We ran HSE06-D3(BJ)//r²SCAN+rVV10 on the reaction O-AlEt2* + H2O → O-AlEt(OH)* + C2H6 (co-reactant's ligand exchange; following O-H* + AlEt3 → O-AlEt2* + C2H6; the grafted Al is bonded to two O of the surface) on hydroxylated monoclinic-phase HfO2(001) at 7.6 bridging OH per nm² (cell area 1.06 nm²) (remark: not checked against measurements) and found that its binding energy of the reactant to the surface (negative if bound) is -0.92 eV, its reaction energy from separated reactants to separated products is -2.11 eV, its net energy change for adsorption plus surface reaction, starting from separated reactants and excluding product desorption is -2.51 eV and its ΔE_des (gaseous product) is 0.40 eV.

When the reaction O-H* + BEt3 → O-BEt2* + C2H6 (first ligand exchange) on α-cristobalite SiO2(101) with 4.9 single silanols per nm² (1.63 nm² cell) is calculated with HSE06-D3(BJ)//r²SCAN+rVV10 with a CCSD(T) cluster correction (remark: not checked against measurements), the binding energy of the reactant to the surface (negative if bound) is -0.59 eV, the reaction energy from separated reactants to separated products is -1.69 eV, the net energy change for adsorption plus surface reaction, starting from separated reactants and excluding product desorption is -1.98 eV and the ΔE_des (gaseous product) is 0.28 eV.